Computed values

Within PET-OMat-S (machine-learned potential), TaMoN2 (P-6) is found to have an energy of formation of -0.81 eV/atom.
Within PBEsol, ZnAlBO4 (I-4) (-1.6% (001) biaxial strain) (remark: without LO-TO splitting) is found to have a top optical phonon of 938 cm-1.